With r2SCAN molecular dynamics, we obtain for the recoil ejection of Zn from the surface of clean wurtzite ZnO(10$\bar{1}$0) surface (kick 25° from the outward normal at a random open azimuth to the Zn atom, which has 3 Zn-O bonds to the surface and lies 0.34 Å below the highest atom, 1.34 nm² cell at 0 K, one trajectory after a recoil of 9.671 eV) a force pulling the Zn back (at 11.55 fs) of 2.30 eV/Å, a force pulling the Zn back (at 22.68 fs) of 3.82 eV/Å, a force pulling the Zn back (at 35.76 fs) of 3.32 eV/Å, a force pulling the Zn back (at 51.78 fs) of 2.51 eV/Å, a force pulling the Zn back (at 72.76 fs) of 2.07 eV/Å and a force pulling the Zn back (at 102.76 fs) of 0.57 eV/Å.